We ran r²SCAN+rVV10 on C24H16Cl4Hg2N6 in P-1 and found that its conduction-band effective mass is 4.70 m0.